Calculated properties

formula, space group, system, method, remark, result
YZr₂Zn₉, #12, "Sc substituting for Zr, 1 out of 6", r2SCAN, -, substitution energy -0.1 eV
MnFeB₂, #109, -, PBEsol, -, density of states within about 0.4 eV of the Fermi level 0.596 states/eV per atom; spin polarisation near the Fermi level -13.98 %; largest spin moment on one atom 1.806 μB; energy of mixing from MnB and FeB in the I41/amd structure -6.094 meV/atom
SrAuSbSe₃(010) slab, #11, 8.0 Å thick film, PBEsol, -, electron affinity 4.1 eV
Mg₅Zn₂In, #69, -, vdW-DF, -, density of states within about 0.4 eV of the Fermi level 0.383 states/eV per atom
CuSn₂, #62, -, HSE06, -, density of states within about 0.4 eV of the Fermi level 0.340 states/eV per atom
ZrAu2Al, P63/mmc, "(10-10) surface, 3.8 Å film", PBEsol, -, surface energy 1.9 J/m2
Pt₇Cu₄(010) slab, #2, 9.2 Å thick film, r2SCAN+SOC, -, work function 5.1 eV
MgZrRhZn(110) slab, #216, 4.5 Å thick film, PBEsol, -, work function 3.8 eV
In₂GeSTe₂, #107, -, HISS, -, density of states within about 0.2 eV of the Fermi level 0.387 states/eV per atom
ZrS₃, #11, "Pb substituting for Zr, 1 out of 8", rVV10, "doubtful: the moment doesn't fit the electron count, so bands are partly filled on this k-mesh", net spin moment of the cell 1.333 μB; largest spin moment on one atom 0.138 μB
ordered BaZnSi₀.₅Sn₀.₅(112̄0) slab, #187, 4.5 Å thick film, LDA, -, electron affinity 2.1 eV
Mg₂Sc₂Au₃Zn, #115, "neutral Au-on-Zn antisite, supercell size: 32 atoms", r2SCAN+SOC, -, density of states within about 0.4 eV of the Fermi level 0.463 states/eV per atom